- Zr5ZnSb3 in P63/mcm, r2SCAN-relaxed structure: HSE06 + Boltzmann transport with a constant relaxation time (remark: the same calculation in r2SCAN missed its lab check on Hall coefficients for a constant mean free path) normal Hall coefficient at 295 K (low field along a, negative for n-type conduction) 11.8 ×10⁻¹⁰ m³/C, ordinary part of the weak-field Hall coefficient at 295 K for H//c (RH < 0 if electron-like) -25.0 ×10⁻¹⁰ m³/C, directional mean of the ordinary Hall coefficient for ωcτ ≪ 1 at 295 K (RH < 0 for electrons) -0.493 ×10⁻¹⁰ m³/C
- HgTaS2 in R-3m, r2SCAN structure: LAK + Boltzmann transport with a constant mean free path (remark: the same calculation in r2SCAN missed its lab check; without dispersion, so weakly bound layers or chains may lie too far apart; the lattice has imaginary phonons at 295 K in one or more functionals; so anisotropic that a polycrystal's value can lie far from the mean) normal Hall coefficient at 295 K (low field along a, negative for n-type conduction) -2.27 ×10⁻¹⁰ m³/C, ordinary part of the weak-field Hall coefficient at 295 K for H//c (RH < 0 if electron-like) -3.74 ×10⁻¹⁰ m³/C, directional mean of the ordinary Hall coefficient for ωcτ ≪ 1 at 295 K (RH < 0 for electrons) -2.76 ×10⁻¹⁰ m³/C
- hexagonal Laves phase MoBe2, r2SCAN-relaxed structure: r2SCAN + spin-orbit coupling + Boltzmann transport with a constant mean free path (remark: the same calculation in r2SCAN missed its lab check; the mean Hall coefficient's sign depends on the scattering that is assumed) normal Hall coefficient at 295 K (low field along a, negative for n-type conduction) 0.919 ×10⁻¹⁰ m³/C, ordinary part of the weak-field Hall coefficient at 295 K for H//c (RH < 0 if electron-like) 5.43 ×10⁻¹⁰ m³/C, directional mean of the ordinary Hall coefficient for ωcτ ≪ 1 at 295 K (RH < 0 for electrons) 2.42 ×10⁻¹⁰ m³/C
- π-phase Mg3FeAl9Si5, r2SCAN-relaxed structure: LAK + Boltzmann transport with a constant relaxation time (remark: the same calculation in r2SCAN missed its lab check on Hall coefficients for a constant mean free path) normal Hall coefficient at 295 K (low field along a, negative for n-type conduction) 5.75 ×10⁻¹⁰ m³/C, ordinary part of the weak-field Hall coefficient at 295 K for H//c (RH < 0 if electron-like) -9.17 ×10⁻¹⁰ m³/C, directional mean of the ordinary Hall coefficient for ωcτ ≪ 1 at 295 K (RH < 0 for electrons) 0.778 ×10⁻¹⁰ m³/C
- SrZn2 in Imma, crystal structure from r2SCAN, cell edges a, c, b in order of increasing length: HSE06 + Boltzmann transport with a constant relaxation time (remark: the same calculation in r2SCAN missed its lab check on Hall coefficients for a constant mean free path; a component's sign depends on the scattering that is assumed) normal Hall coefficient at 295 K (low field along a, negative for n-type conduction) -3.22 ×10⁻¹⁰ m³/C, ordinary RH at 295 K (H ∥ b, low-field limit, negative if electron-like) 4.32 ×10⁻¹⁰ m³/C, ordinary part of the weak-field Hall coefficient at 295 K for H//c (RH < 0 if electron-like) 4.12 ×10⁻¹⁰ m³/C, directional mean of the ordinary Hall coefficient for ωcτ ≪ 1 at 295 K (RH < 0 for electrons) 1.74 ×10⁻¹⁰ m³/C
- LuAu4 in I4/m, r2SCAN-relaxed structure: PBEsol + Boltzmann transport with a constant mean free path (remark: the same calculation in r2SCAN missed its lab check) normal Hall coefficient at 295 K (low field along a, negative for n-type conduction) 3.54 ×10⁻¹⁰ m³/C, ordinary part of the weak-field Hall coefficient at 295 K for H//c (RH < 0 if electron-like) -0.124 ×10⁻¹⁰ m³/C, directional mean of the ordinary Hall coefficient for ωcτ ≪ 1 at 295 K (RH < 0 for electrons) 2.32 ×10⁻¹⁰ m³/C
- YNiP in P63/mmc, r2SCAN-relaxed structure: r2SCAN + Boltzmann transport with a constant mean free path (remark: this method missed its lab check; the bands' parts of the mean Hall coefficient nearly cancel, so unequal scattering could change even its sign) normal Hall coefficient at 295 K (low field along a, negative for n-type conduction) -3.03 ×10⁻¹⁰ m³/C, ordinary part of the weak-field Hall coefficient at 295 K for H//c (RH < 0 if electron-like) 6.87 ×10⁻¹⁰ m³/C, directional mean of the ordinary Hall coefficient for ωcτ ≪ 1 at 295 K (RH < 0 for electrons) 0.273 ×10⁻¹⁰ m³/C
- YMgTl in P-62m, r2SCAN-relaxed structure: LAK + Boltzmann transport with a constant mean free path (remark: the same calculation in r2SCAN missed its lab check; the mean Hall coefficient's sign depends on the scattering that is assumed; so anisotropic that a polycrystal's value can lie far from the mean) normal Hall coefficient at 295 K (low field along a, negative for n-type conduction) -60.1 ×10⁻¹⁰ m³/C, ordinary part of the weak-field Hall coefficient at 295 K for H//c (RH < 0 if electron-like) 92.8 ×10⁻¹⁰ m³/C, directional mean of the ordinary Hall coefficient for ωcτ ≪ 1 at 295 K (RH < 0 for electrons) -9.18 ×10⁻¹⁰ m³/C